{"compound": "O interstitial at the asymmetric 70° (10 -6 -4 1)/(8 -6 -2 -9) grain boundary in hcp Ru", "system": "stability rank 85 (of 137 sites, from the most stable down) by ML interatomic potential, 0.99 solute atoms per nm² of area", "method": "PBEsol", "remark": "not checked against measurements", "energy change on moving the solute from its most stable site in bulk Ru to this site (negative if bound) [eV]": -0.92}